Calculated properties

compound & space group & theory & E$_f$ [eV atom⁻¹] \\
\hline
Ag$_3$CuVO$_4$ & P$\bar{1}$ & r2SCAN+rVV10 & -1.1 \\